Computed values

r²SCAN gives La₄Mg₃Sn [No. 166] a mean Bader charge (La) of 0.87 e, a mean Bader charge (Mg) of -0.51 e and a mean Bader charge (Sn) of -1.95 e.
r²SCAN predicts that BaCuO₆Se₂ [No. 14] has a hole mass (along b) of 5.2 m_e, a hole mass (at 14° from the normal to the ab plane) of 8.3 m_e and a hole mass (at 14° from a) of 21 m_e.
r²SCAN gives AlFe₆Y₁₂ [No. 204] a magnetisation of 0.22 T and a spin polarisation at Fermi level of -12 %.
r2SCAN+rVV10 predicts that PtS₈Sn₃ [No. 166] has a mean Bader charge (Pt) of 0.57 e, a mean Bader charge (Sn) of 1.67 e and a mean Bader charge (S) of -0.70 e.